Computed values

When a restructured form of adsorbate-free C54-TiSi2(001) after adsorbing 15.3 F per nm² (surface area of 1.57 nm² per cell) is calculated with r²SCAN+rVV10 (remark: a rebuilt layer, which a real surface needn't reach), the N_broken (back bonds, per cell) is 47.